DFT results

Within transition-state theory on rev-vdW-DF2//r2SCAN+rVV10, the reaction O-Mn(iPr-amd)* + H2S → O-Mn(SH)* + HiPr-amd (co-reactant's ligand exchange; following O-H* + Mn(iPr-amd)2 → O-Mn(iPr-amd)* + HiPr-amd; the grafted Mn is bonded to one O and one OH of the surface; iPr-amd = N,N'-diisopropylacetamidinato) on α-cristobalite SiO2(101) with 4.9 single silanols per nm² (1.63 nm² cell) (remark: r2SCAN+rVV10 missed its lab check on barriers; a barrierless path may exist; a lower path may exist; the products lie above the transition state) is found to have a log10 of the rate constant in s⁻¹ from the adsorbed state at 300 °C of 10.6 and a log10 of the rate constant in s⁻¹ from the adsorbed state at 400 °C of 10.9.